Simulation summary

[r2SCAN+rVV10] Rb6AgCl5 (space group C2/m): electrons per atom (filled shells, Rb 4p) = 6.0, band centre from the valence band top (filled shells, Rb 4p) = -10.80 eV, electrons per atom (filled shells, Ag 4d) = 10, band centre from the valence band top (filled shells, Ag 4d) = -2.71 eV, electrons per atom (filled shells, Cl 3p) = 5.8, band centre from the valence band top (filled shells, Cl 3p) = -2.90 eV
[DFT-r2SCAN] La2Ni5Cu5 (space group Pmmm): width of hyperbolic range = 0.00 eV, mean interband ε2 from 800 to 2500 nm = 51
[DFT-r2SCAN] Sr2MgSbO6 (space group R-3): states at the Fermi level per eV per atom of its element (Sr 4d) = 0.044, states at the Fermi level per eV per atom of its element (Sb 5s) = 0.001, states at the Fermi level per eV per atom of its element (Sb 5p) = 0.008, states at the Fermi level per eV per atom of its element (O 2p) = 0.69
[DFT-r2SCAN] Lu5Rh4Ge10 (space group P4/mbm): electrons per atom (filled shells, Lu 5d) = 2.2, band centre from the Fermi level (filled shells, Lu 5d) = -3.18 eV, electrons per atom (filled shells, Lu 4f) = 14, band centre from the Fermi level (filled shells, Lu 4f) = -5.21 eV, electrons per atom (filled shells, Rh 4d) = 8.4, band centre from the Fermi level (filled shells, Rh 4d) = -3.21 eV
[r2SCAN+rVV10 shifted to the HSE06 gap] C3H5BrCuN3S (space group P2_1/c): refractive index at long wavelengths = 1.86, electronic permittivity = 3.46, refractive index at 589 nm = 1.92, birefringence at long wavelengths = 0.221, birefringence at 589 nm = 0.267, Abbe number = 19
[DFT-HSE06] C13H19F2NO5 (space group P-1): calculated band gap = 4.2 eV
[DFT-r2SCAN] Sr2Pb2GdCu3O8 (space group P4/mmm): hole mass (in the ab plane) = 0.41 m_e
[r2SCAN+rVV10] CH3OSCl (space group P2_1/c): field gradient Vzz (C) = 2.48 ×10²¹ V/m², field gradient's asymmetry (C) = 0.04, field gradient Vzz (O) = 12.5 ×10²¹ V/m², field gradient's asymmetry (O) = 0.96, quadrupole coupling size (O) = 7.75 MHz, highest NQR line (O) = 2.07 MHz